intermetallic AgCu7 (space group P4/mmm, tetragonal), (1 1 0) surface, thickness t = 7.4 Å
functional: PET-OMat-S (machine-learned potential)
surface energy: 1.36 J m⁻²

Ti8C4NO3 (space group R-3m, rhombohedral)
functional: SevenNet-l3i5 (machine-learned potential)
bulk modulus B: 214 GPa

intermetallic BaRhCu2 (space group R-3m, rhombohedral)
functional: PBEsol
single-crystal elastic constant C13: 19.25 GPa
single-crystal elastic constant C33: 109.3 GPa
single-crystal elastic constant C44: 8.88 GPa
Poisson's ratio from the Hill-averaged bulk and shear moduli: 0.343

PbSn5Se6 (space group C2/m), (010) surface, 12.7 Å film
functional: HSE06
computed minimum vertical band gap: 1.157 eV

Ta4SnC2As (space group P-6m2, hexagonal), point defect Hf(Ta) (site 1 of 2), substituted fraction x = 1/16
functional: PET-OMat-S (machine-learned potential)
substitutional energy: -0.89 eV

intermetallic Mn2Cr6Co (space group Immm, orthorhombic)
functional: MEAM (force field)
remark: doubtful: it relaxed to a cell whose proportions differ from the given one's by over 8%
transverse acoustic velocity v_T in polycrystalline form: 2.709 km s⁻¹
Debye temperature from elastic constants: 396.8 K

PbSnSSe (space group Cm), (010) surface, 4.2 Å film
functional: PBEsol
CBM depth below vacuum: 3.96 eV

intermetallic TaIr (space group Pmma, orthorhombic), point defect Co(Ir) (site 2 of 2), substituted fraction x = 1/12
functional: PBEsol
substitutional energy: 1.02 eV